- MgS (F-43m): AFQMC cohesive energy 3.983 eV/atom; vs observed: MgS (Fm-3m): cohesive energy 739 kJ/mol (heats of formation)
- Ba₂MgH₆ (No. 225): AFQMC cohesive energy 2.707 eV/atom